{"compound": "AlMe2Cl adsorbed on diamond(100)-(2×1), with one H on each dimer atom", "system": "coverage 0.99 per nm², intact", "method": "r²SCAN+rVV10", "closest nonbonded contact between adsorbate Al and surface H [Å]": 2.50, "maximum adsorption-induced Al–Cl bond length change [Å]": 0.012}